Calculated properties

Calculations on NiGa12O19 [R-3] (temperature: 300) with Boltzmann equation in PBEsol (remark: without scattering by spins) yield a directionally averaged lattice thermal conductivity κl at 300 K from the phonon BTE with PBEsol force constants of 6.76 W/m·K, a lattice thermal conductivity along the least conductive direction at 300 K (BTE, PBEsol) of 6.43 W/m·K and a lattice thermal conductivity anisotropy κ_max/κ_min at 300 K (PBEsol, BTE) of 1.16.
Calculations on ZnGa2GeP4 [I-42m] (temperature: 300) with Boltzmann equation in PBEsol yield a directionally averaged lattice thermal conductivity κl at 300 K from the phonon BTE with PBEsol force constants of 56.57 W/m·K, a lattice thermal conductivity along the least conductive direction at 300 K (BTE, PBEsol) of 55.41 W/m·K, a lattice thermal conductivity anisotropy κ_max/κ_min at 300 K (PBEsol, BTE) of 1.03, a mean frequency-normalised phonon broadening at 300 K from Boltzmann transport with the PBEsol functional of 0.49 % and a relative contribution of phonon coherences to the lattice thermal conductivity at 300 K (BTE, PBEsol) of 0.40 %.